* In₂GaN₃ [P3̄m1], +0.75% uniaxial strain along [0001]: r2SCAN meta-GGA calculated band-gap energy 0.86 eV
* ZrGeO₄ [Cmmm], +1.6% biaxial strain in the (010) plane: DD-r²SCANH calculated band-gap energy 3.56 eV